Formula, Symmetry, System, Theory, Median free path (heat carriers) [nm], Median speed (heat carriers) [km/s], Median lifetime (heat carriers) [ps]
ordered Sr₀.₇₅Ca₀.₂₅Te, Cmmm, temp. 600 K, r²SCAN+rVV10, 16, 1.8, 8.4
CaPtGeO₆, P3̄1c, temp. 600 K, r²SCAN, 16, 2.8, 5.5
CuWO₄, P1̄, temp. 300 K, r²SCAN, 44, 2.5, 15
scheelite ZrGeO₄, -, temp. 600 K, r²SCAN, 14, 3.6, 3.3
CuPtWO₆, Pc, temp. 300 K, r²SCAN, 48, 2.8, 13
AgCrTeF₂, P4/mmm, temp. 300 K, r²SCAN, 11, 3.5, 2.4
La₄Ti₃O₁₂, R3̄, temp. 600 K, r²SCAN, 10, 2.8, 2.6
Bi₂NiMnO₆, C2/c, temp. 600 K, r²SCAN+U, 8.0, 2.3, 4.2
Ba₂VSe₄, P2₁/m, temp. 300 K, r²SCAN+rVV10, 11, 1.7, 5.9
Rb₂MgFeH₆, P3̄m1, temp. 300 K, r²SCAN, 23, 5.5, 3.7
ZnAl₄S₇, Pmn2₁, temp. 600 K, r²SCAN+rVV10, 28, 2.5, 8.7
Sr₆YSc(BO₃)₆, R3̄, temp. 300 K, r²SCAN, 13, 2.9, 3.9
ZnCoF₄, P2₁/c, temp. 300 K, r²SCAN+U, 17, 2.8, 4.8
3R-ZrCl2, R3m, at 300 K, r²SCAN+rVV10, 65, 3.3, 18
Mn4SiO7, P63, at 300 K, r²SCAN+U, 23, 3.3, 5.5
NaBaP, P6̄2m, temp. 300 K, r²SCAN+rVV10, 31, 2.2, 13
MnCoGe, Pnma, temp. 300 K, r²SCAN, 19, 2.4, 7.4
Ba₃YInS₆, R3̄c, temp. 300 K, r²SCAN+rVV10, 35, 2.4, 12
GaSiSe, R3̄m, temp. 300 K, r²SCAN+rVV10, 190, 2.5, 70
alpha-Ta5Si3, I4/mcm, at 300 K, r²SCAN, 160, 2.5, 81
ScGe, Cmcm, temp. 300 K, r²SCAN, 39, 2.9, 11
NbV3O8, Cm, at 600 K, r²SCAN+U, 14, 3.5, 3.6
Sr3TaAs3O, Pnma, at 300 K, r²SCAN+rVV10, 34, 1.9, 15
BaSn(PO4)2, P-3, at 600 K, r²SCAN, 4.5, 2.5, 1.9
Ba2Zr3S8, C2/m, at 600 K, r²SCAN+rVV10, 20, 2.3, 7.8
Sr₂CaAl₂P₄, C2/m, temp. 300 K, r²SCAN, 20, 2.8, 7.3
CuInSeS, Cc, temp. 300 K, r²SCAN, 260, 2.3, 110
IrSbS, Pca2₁, temp. 300 K, r²SCAN, 110, 2.7, 42
La2B4O9, P-1, at 300 K, r²SCAN, 63, 3.6, 14
Mg30NiFeO32, P4/mmm, at 600 K, r²SCAN+U, 80, 5.9, 13
LuOI, P4/nmm, temp. 600 K, r²SCAN+rVV10, 3.0, 2.4, 1.5
AgZn₂AlSe₄, I4̄2m, temp. 300 K, r²SCAN, 78, 1.9, 30